First-principles data

| compound | space group | functional | electron effective mass m* [m0] |
|---|---|---|---|
| Zn8SeTe7 | P-42m, #111 | DFT (r2SCAN) | 0.12 |
| CaMoS4 | I41/a, #88 | MS2 | 0.92 |
| AgSO3 | P21/m, #11 | HSEsol | 0.95 |
| Sr3AsSb | Pmmn | DFT (PBEsol) | 0.42 |